Computed values

formula; space group; system; method; remark; result
HfIr5Al4; P4/mmm; -; DFT (PBEsol); -; formation energy -0.9 eV per atom
orthorhombic HfRhPt; Imm2, no. 44; -; PET-OMAD-S (machine-learned potential); -; formation energy -0.8 eV per atom
monoclinic CoAgTe4; P2/m, no. 10; under an applied pressure of 1 GPa; HISS; without LO-TO splitting; highest zone-center phonon 266 cm⁻¹
orthorhombic Ta2PdSi2; Immm, no. 71; lattice fixed to that of Zr2PdSi2; mBEEF; -; density of states within about 0.2 eV of the Fermi level 0.313 states/eV per atom